Calculated properties

Formula; Functional; Remark; Result
B1 LiF(100)/cubic LiBr(100) heterostructure, fit 2; r²SCAN+rVV10 with HSE06 band edges; -; "valence band offset Ev(LiF) − Ev(LiBr) -3.38 eV; conduction band offset Ec(LiF) − Ec(LiBr) 2.33 eV"
tetragonal SnO2(100)/t-ZrO2(001) heterostructure; r²SCAN+rVV10 with HSE06 band edges; -; "valence band offset Ev(SnO2) − Ev(ZrO2) 0.254 eV; conduction band offset Ec(SnO2) − Ec(ZrO2) -2.59 eV"
Fm-3m KF(100) on Fm-3m CsF(100); r²SCAN+rVV10 with HSE06 band edges; -; "valence band offset Ev(KF) − Ev(CsF) -0.429 eV; conduction band offset Ec(KF) − Ec(CsF) 0.626 eV"
I4/mmm SnF4(001) on P4/nmm LaSF(001); r²SCAN+rVV10 with HSE06 band edges; -; "valence band offset Ev(SnF4) − Ev(LaSF) -5.28 eV; conduction band offset Ec(SnF4) − Ec(LaSF) -2.09 eV"
cubic ZnS(110)/cuprite Cu2O(110) heterostructure; r²SCAN+rVV10 with HSE06 band edges; -; "valence band offset Ev(ZnS) − Ev(Cu2O) -1.18 eV; conduction band offset Ec(ZnS) − Ec(Cu2O) 0.275 eV"
cubic RbCl(110)/cubic SiC2N4(110) heterostructure, fit 2; r²SCAN+rVV10 with HSE06 band edges; -; "valence band offset Ev(RbCl) − Ev(SiC2N4) -1.40 eV; conduction band offset Ec(RbCl) − Ec(SiC2N4) -0.671 eV"
monoclinic Bi2O3(010)/monoclinic Nb2O5(100) heterostructure, fit 2; r²SCAN+rVV10 with HSE06 band edges; -; "valence band offset Ev(Bi2O3) − Ev(Nb2O5) 0.959 eV; conduction band offset Ec(Bi2O3) − Ec(Nb2O5) -0.0880 eV"
rhombohedral CdCl2(0001)/rhombohedral SmSI(0001) heterostructure; r²SCAN+rVV10 with HSE06 band edges; 4f levels left out; "valence band offset Ev(CdCl2) − Ev(SmSI) -2.19 eV; conduction band offset Ec(CdCl2) − Ec(SmSI) -0.507 eV"
rhombohedral CuAlO2(01-12)/1:2 ordered perovskite Ba3MgNb2O9(10-12) heterostructure; r²SCAN+rVV10 with HSE06 band edges; -; "valence band offset Ev(CuAlO2) − Ev(Ba3MgNb2O9) 2.21 eV; conduction band offset Ec(CuAlO2) − Ec(Ba3MgNb2O9) 1.45 eV"
C2/m ZnV2O6(10-1) on P63mc CdSe(10-10); r²SCAN+rVV10 with HSE06 band edges; -; "valence band offset Ev(ZnV2O6) − Ev(CdSe) -2.52 eV; conduction band offset Ec(ZnV2O6) − Ec(CdSe) -0.393 eV"
cubic SrO(100)/t-ZrO2(001) heterostructure; r²SCAN+rVV10 with HSE06 band edges; -; "valence band offset Ev(SrO) − Ev(ZrO2) 2.10 eV; conduction band offset Ec(SrO) − Ec(ZrO2) 1.18 eV"
Ia-3 Mg3P2(110) on F-43m CdSe(110); r²SCAN+rVV10 with HSE06 band edges; -; "valence band offset Ev(Mg3P2) − Ev(CdSe) 0.0121 eV; conduction band offset Ec(Mg3P2) − Ec(CdSe) 0.853 eV"
cubic ScPdSb(100)/cubic Ge(100) heterostructure; r²SCAN+rVV10 with HSE06 band edges; -; "valence band offset Ev(ScPdSb) − Ev(Ge) 0.0789 eV; conduction band offset Ec(ScPdSb) − Ec(Ge) -0.192 eV"
B1 LiF(100)/orthorhombic CaSc2O4(100) heterostructure; r²SCAN+rVV10 with HSE06 band edges; -; "valence band offset Ev(LiF) − Ev(CaSc2O4) -3.74 eV; conduction band offset Ec(LiF) − Ec(CaSc2O4) 2.91 eV"
cubic RbF(100)/tetragonal Sr2TiO4(001) heterostructure, fit 2; r²SCAN+rVV10 with HSE06 band edges; -; "valence band offset Ev(RbF) − Ev(Sr2TiO4) -3.28 eV; conduction band offset Ec(RbF) − Ec(Sr2TiO4) 0.927 eV"
mullite-type Bi2Al4O9(001)/tetragonal BaTiO3(100) heterostructure, fit 4; r²SCAN+rVV10 with HSE06 band edges; -; "valence band offset Ev(Bi2Al4O9) − Ev(BaTiO3) 0.333 eV; conduction band offset Ec(Bi2Al4O9) − Ec(BaTiO3) 0.908 eV"